Calculated properties

DFT-r2SCAN gives the (11-20) surface of Cu2Th (space group P6/mmm) (10.8 Å film) a mean nearest-neighbor separation of 2.657 angstrom, a geometric slab thickness excluding atomic radii of 8.615 angstrom and a minimum nearest-neighbour distance of 2.459 angstrom.

DFT-r2SCAN gives the (100) surface of TiHfO4 (space group I-4m2) (7.8 Å film) a mean nearest-neighbor separation of 1.902 angstrom, a geometric slab thickness excluding atomic radii of 6.559 angstrom and a minimum nearest-neighbour distance of 1.762 angstrom.

DFT-PBE gives a (110) film of NiFe (about 9 Å thick ({100} on the underlying cubic axes), with Ru for the outermost Fe) a mean nearest-neighbor separation of 2.493 angstrom, a z_max − z_min of the atomic positions of 7.321 angstrom and a distance from a substituted site to the nearest host atom in the film of 2.526 angstrom.

PBE+D3(BJ) predicts that a sheet of 1T-TaSe2 (space group P-3m1) (2 layers) has a mean nearest-neighbor separation of 2.595 angstrom, a z_max − z_min of the atomic positions of 9.527 angstrom and a mean layer spacing of 6.171 angstrom.

DFT-PBE gives the (11-20) surface of Nb2TaP3 (space group P-6m2) (5.0 Å film) a mean nearest-neighbor separation of 2.499 angstrom, a geometric slab thickness excluding atomic radii of 3.700 angstrom and a minimum nearest-neighbour distance of 2.477 angstrom.

DFT-PBEsol predicts that the (0001) surface of rhombohedral Sb (3.7 Å film) has a mean nearest-neighbor separation of 2.938 angstrom, a geometric slab thickness excluding atomic radii of 1.546 angstrom and a minimum nearest-neighbour distance of 2.938 angstrom.

DFT-PBE gives the (0001) surface of ScAu3 (space group P63/mmc) (4.8 Å film) a mean nearest-neighbor separation of 2.776 angstrom, a geometric slab thickness excluding atomic radii of 2.793 angstrom and a minimum nearest-neighbour distance of 2.776 angstrom.

DFT-PBEsol gives the (010) surface of InAl3As4 (space group Cm) (10.2 Å film) a mean nearest-neighbor separation of 2.465 angstrom, a geometric slab thickness excluding atomic radii of 8.920 angstrom and a minimum nearest-neighbour distance of 2.417 angstrom.

DFT-PBE predicts that the (010) surface of AlGa3As4 (space group Cm) (6.1 Å film) has a mean nearest-neighbor separation of 2.481 angstrom, a geometric slab thickness excluding atomic radii of 4.561 angstrom and a minimum nearest-neighbour distance of 2.458 angstrom.

DFT-r2SCAN predicts that the (110) surface of ZnRu2Ge (space group P4/mmm) (4.2 Å film) has a mean nearest-neighbor separation of 2.582 angstrom, a geometric slab thickness excluding atomic radii of 2.633 angstrom and a minimum nearest-neighbour distance of 2.572 angstrom.

DFT-PBEsol predicts that a (0001) film of Al3Cu2 (about 10 Å thick, with Ta for the outermost Al) has a mean nearest-neighbor separation of 2.480 angstrom, a z_max − z_min of the atomic positions of 8.774 angstrom and a distance from a substituted site to the nearest host atom in the film of 2.592 angstrom.

DFT-PBEsol predicts that a sheet of Sn2Ge2P2IBr has a mean nearest-neighbor separation of 2.601 angstrom, a z_max − z_min of the atomic positions of 9.118 angstrom, an a of 3.876 angstrom, a cell length b of 4.481 angstrom, a mean interatomic distance between iodine and its 2 nearest neighbouring atoms of 3.037 angstrom and a mean interatomic distance between bromine and its 2 nearest neighbouring atoms of 2.843 angstrom.